Calculated properties

compound  case  functional  remark  result
ZnO (P63mc) with As on 1.39% of the Zn sites (5.9×10²⁰ cm⁻³)  periodic array of neutral dopants, at the undoped r2SCAN lattice, site symmetry m, no spin-orbit coupling  TASK on r2SCAN geometries  not checked against measurements; another form is close in energy, and other methods may prefer it  computed centre of gravity of the impurity band in the band gap above the top of the valence band 0.36 eV; computed in-gap impurity band minimum (energy above the VBM) 0.30 eV; computed maximum energy of the in-gap impurity band (IB), referenced to E_v 0.38 eV; occupied fraction of the impurity-derived gap states 100 %; As character of the in-gap impurity band 12 %; combined contribution of the sites adjacent to the As dopant to the in-gap defect band 63 %
Si3Ge (space group P-4m2) in which Cd replaces 6.25% of the Ge atoms (7.5×10²⁰ cm⁻³)  ordered alloy, neutral dopants in a periodic supercell, undoped r2SCAN lattice parameters, without SOC  TASK on r2SCAN geometries  not checked against measurements; its carriers are neither clearly free nor bound; the valence band edge is ill-defined  computed centre of gravity of the impurity band in the band gap above the top of the valence band 0.13 eV; computed in-gap impurity band minimum (energy above the VBM) -0.15 eV; computed maximum energy of the in-gap impurity band (IB), referenced to E_v 0.36 eV; occupied fraction of the impurity-derived gap states 25 %; Cd character of the in-gap impurity band 15 %; combined contribution of the sites adjacent to the Cd dopant to the in-gap defect band 24 %